Ge2BiSb3Te2Se6 (Cm)
functional: optB88-vdW
remark: doubtful: it includes the strain energy of another functional's geometry
energy of mixing from Ge2BiSb3Te8 and Ge2BiSb3Se8 in the Cm structure: -0.432 meV/atom

Ge2BiSb3Te4Se4 (Cm)
functional: GGA-PBEsol
remark: doubtful: the cell and its end members may not have kept one structure
energy of mixing from Ge2BiSb3Te8 and Ge2BiSb3Se8 in the Cm structure: 22.89 meV/atom